Simulation summary

- amorphous InGaZnO4, In atom (neighbours O at 2.02, 2.08, 2.08 and 2.18 Å; nearest metal Ga at 3.32 Å; 4.49 Å from the defect) at an O vacancy holding one H (charge 0; as H on metal; the missing O was bonded to 1 In, 1 Ga and 1 Zn; nearest metals Ga at 1.6 Å, In at 1.8 Å, Ga at 2.6 Å, Ga at 3.5 Å and Ga at 3.6 Å): HSE06 on r2SCAN geometries (remark: not checked against measurements; a learned potential made the glass; the structure isn't a minimum in HSE06; this method's Ga and In couplings were 30 to 70% too small in two measured radicals; the isotropic part lacks core polarization; this form is never the stable one in HSE06) ¹¹⁵In isotropic hyperfine coupling constant 37.6 MHz, ¹¹⁵In HFCC (smallest-magnitude principal component) 35.2 MHz, principal hyperfine parameter Aii of ¹¹⁵In (second largest in magnitude) 35.6 MHz, principal hyperfine parameter Aii of ¹¹⁵In (largest in magnitude) 41.9 MHz